DFT results

* β-(In$_{x}$Ga$_{1-x}$)$_{2}$O$_{3}$ (x = 0.125)/β-(Al$_{x}$Ga$_{1-x}$)$_{2}$O$_{3}$ (x = 0.375) heterojunction, pseudomorphic on β-Ga$_{2}$O$_{3}$(010): a dielectric-dependent hybrid with spin–orbit coupling (remark: this method failed a lab check: barrier for holes) E$_{v}$(first layer) - E$_{v}$(second layer) -0.0742 eV
* In0.875Ga0.125As0.4375P0.5625/In0.5Al0.5As0.375P0.625 on InP(001): HSE06 with spin–orbit coupling E$_{v}$(first layer) - E$_{v}$(second layer) 0.217 eV, calculated E$_{g}$(first layer) 0.939 eV
* ZnO/Mg0.375Zn0.625O on ZnO(0001): HSE06 with spin–orbit coupling (remark: this method failed a lab check: barrier for holes) E$_{v}$(first layer) - E$_{v}$(second layer) 0.360 eV
* β-(Al$_{x}$Ga$_{1-x}$)$_{2}$O$_{3}$ (x = 0.125)/β-Al$_{x}$In$_{1-x}$GaO$_{3}$ (x = 0.75) heterojunction, pseudomorphic on β-Al$_{0.25}$Ga$_{1.75}$O$_{3}$(010): a dielectric-dependent hybrid with spin–orbit coupling (remark: this method failed a lab check: barrier for holes) E$_{v}$(first layer) - E$_{v}$(second layer) 0.0239 eV